Calculated properties

## monoclinic La3SbPN [P2_1/m, monoclinic]
r2SCAN+rVV10 results
lightness (L*): 65
a* (CIELAB colour): 0.00
CIELAB b*: 0.00
CIE 1976 a,b chroma: 0.00

## tetragonal La2Pd5Si2 [P4/mmm, tetragonal]
r²SCAN results
lightness (L*): 80
a* (CIELAB colour): -3
CIELAB b*: 11
CIE 1976 a,b chroma: 11

## Cu2Ag3Au3 [Immm]
r²SCAN results
lightness (L*): 88
a* (CIELAB colour): 4
CIELAB b*: 16
CIE 1976 a,b chroma: 17

## tetragonal PdAg3 [I4/mmm, tetragonal]
r²SCAN results
lightness (L*): 80
a* (CIELAB colour): 3
CIELAB b*: 6
CIE 1976 a,b chroma: 6